DFT results

We ran DFT (PBEsol) on a sheet of In3GaTe2Se2 and found that its E_mix (reference: In₃GaSe₄ and In₃GaTe₄ sheets of the same type) is 14.01 meV per atom.